DFT results

Compound; Symmetry; Method; Result
AlB3N4; C2/m, No. 12; r²SCAN+D3(BJ); volume 9.8 Å³/atom
AlTlHgTe4; I-4, No. 82; PET-OMAD-S (machine-learned potential); bulk modulus 27 GPa